First-principles data

With r2SCAN+D4, we obtain for Ag₂BiTeI₃ in Cm a magnetic moment of 0.00 μB/atom.
Calculations on Li₂SrSiS₄ in I-42m with r2SCAN+rVV10 yield a magnetic moment of 0.00 μB/atom.
With r2SCAN, we obtain for Li₂AlRhS₄ in C2/c a magnetic moment of 0.00 μB/atom.
With r2SCAN+rVV10, we obtain for Hf2SCl2 in R-3m a magnetic moment of 0.00 μB/atom.
Calculations on tantalum diphosphide in Cmc2₁ with r2SCAN yield a magnetic moment of 0.00 μB/atom.
Calculations on TlBiO₂Br₂ in Pmmn with vdW-DF3-opt2 yield a magnetic moment of 0.00 μB/atom.
Calculations on Sb₂Se₂S in Pnma with HSEsol yield a magnetic moment of 0.00 μB/atom.
With HSE06, we obtain for LaZnNS in Cmc2₁ a magnetic moment of 0.00 μB/atom.
With r2SCAN+rVV10, we obtain for half-Heusler ScNiBi in F-43m a magnetic moment of 0.00 μB/atom.
With r2SCAN, we obtain for NiRh2Al3 in P4/mmm a magnetic moment of 0.00 μB/atom.
With r2SCAN+U, we obtain for Li₂SrCrO₄ in I-42m a magnetic moment of 0.00 μB/atom.
With PBE, we obtain for Tb3Ta2B10 in P6/mmm (remark: 4f moments left out) a magnetic moment of 0.00 μB/atom.